Computed values

Formula	Symmetry	System	Theory	Remark	Quadrupole coupling eQVzz/h of ¹¹B [MHz]	Field-gradient asymmetry η	Net spin on the atom (in its Voronoi cell) [electrons]	Net s spin on the atom (in its PAW sphere) [electrons]
h-BN	P63/mmc, no. 194	interstitial H atom, at the measured lattice, charge 0, spin 1/2, about C3v symmetry, nucleus: B with 3 N at 1.44 to 1.45 Å, 2.94 Å from the atom with the most spin, mean of 6 alike	HSE06	this charge is never the stable one	3.67	0.03	0.005	-0.001